Simulation summary

TaSnS2Se2 (Pm), Sb substituting for Se (next to 2 Sn and 1 Ta), 1 in 8 by r2SCAN+D3(BJ) -> cell length a 6.002 Å, cell parameter along the b axis 3.544 Å, c-axis length 6.874 Å, average bond length at the dopant site (3 nearest neighbors) 2.926 Å, change in average atomic volume 1.896 %